{"compound": "CF₂_ads on iridium (100)", "method": "r2SCAN+rVV10//rev-vdW-DF2", "remark": "the same calculation in rev-vdW-DF2 missed its lab check", "formation energy (against HF(g), CH4(g) and H2(g)) [eV]": 1.52}
{"compound": "H adatom on Mo(321) precovered with 2.7 CH₂CHCH₂ per nm²", "system": "1.11 nm² cell", "method": "r2SCAN+rVV10//rev-vdW-DF2", "remark": "the same calculation in rev-vdW-DF2 missed its lab check on clean surfaces", "formation energy (against H2(g)) [eV]": -0.83, "change in adsorption energy from the clean surface (positive if weaker) [eV]": 0.07}